Calculated properties

PET-OMat-S (machine-learned potential) run on ordered Mg0.5Hg0.5I (space group #194), neutral I vacancy, 32-atom cell, μi = μi(pure element) finished: formation enthalpy = 3.1 eV
MACE-MPA-0 (machine-learned potential) run on Zr4C2NO (space group #166), neutral O vacancy, 32-atom cell, μi = μi(pure element) finished: formation enthalpy = 5.3 eV
DFT-PBEsol run on YRh2PdGa4 (space group #166), neutral Ga vacancy (10-fold site), 32-atom cell, μi = μi(pure element) (remark: doubtful) finished: formation enthalpy = 1.4 eV
MACE-MPA-0 (machine-learned potential) run on ordered Ga0.25Al0.75Sb (space group #121), neutral Sb vacancy, 32-atom cell, μi = μi(pure element) finished: formation enthalpy = 3.0 eV
DFT (LDA) run on ZrNi3Ge2Si2 (space group #6), neutral Si vacancy (10-fold site), 32-atom cell, μi = μi(pure element) (remark: doubtful: it includes the strain energy of another functional's geometry) finished: formation enthalpy = 0.7 eV
PET-OMat-S+D3(BJ) (machine-learned potential) run on ZrTiSn2Se8 (space group P3m1), neutral Se vacancy (site 8 of 8), 48-atom cell, from the pure elements finished: formation enthalpy = 3.4 eV
r2SCAN+rVV10 run on SrRuZnP (space group #129), neutral Sr vacancy, 32-atom cell, μi = μi(pure element) finished: formation enthalpy = 2.9 eV
WC run on LaSnBi2 (space group #123), neutral Bi-on-Sn antisite, 32-atom cell, μi = μi(pure element) (remark: doubtful: it includes the strain energy of another functional's geometry) finished: formation enthalpy = -0.1 eV
hybrid DFT (HSE06) run on Ge8SSe7 (space group Cm), neutral Cu interstitial, 32-atom cell, from the pure elements (remark: doubtful: it includes the strain energy of another functional's geometry) finished: formation enthalpy = 1.3 eV
hybrid DFT (HSE06) run on CdZn2STe2 (space group #119), neutral Cd-on-Zn antisite, 30-atom cell, μi = μi(pure element) finished: formation enthalpy = 0.1 eV
DFT-PBEsol run on PdAu3Cu2In3 (space group P-62m), neutral B interstitial, 27-atom cell, from the pure elements (remark: doubtful) finished: formation enthalpy = 1.6 eV
hybrid DFT (HSE06) run on Zn6SeTe5 (space group #6), neutral Te vacancy (site 1 of 5), 24-atom cell, μi = μi(pure element) (remark: doubtful: it includes the strain energy of another functional's geometry) finished: formation enthalpy = 3.5 eV
DFT (r2SCAN) run on YRuP (space group #189), neutral H interstitial, 27-atom cell, μi = μi(pure element) finished: formation enthalpy = 0.2 eV
BEEF-vdW run on BaRh2Zn (space group #160), neutral Rh-on-Zn antisite, 32-atom cell, μi = μi(pure element) (remark: doubtful: it includes the strain energy of another functional's geometry) finished: formation enthalpy = 0.8 eV
MACE-MPA-0 (machine-learned potential) run on Sb4Se3Te3, neutral Te vacancy (site 1 of 3) in a sheet, 20-atom cell, from the pure elements finished: formation enthalpy = 1.1 eV
hybrid DFT (HSE06) run on La8Ga2Si (space group #2), neutral native Ga interstitial, 33-atom cell, μi = μi(pure element) (remark: doubtful: it includes the strain energy of another functional's geometry) finished: formation enthalpy = -0.7 eV